Computed values

Crystal	Symmetry	Method	Remark	Calculated band gap [eV]
In4AlP3Sb2	Imm2	GGA-PBEsol	doubtful: the gap is so narrow that the bands may be crossed or inverted	0.1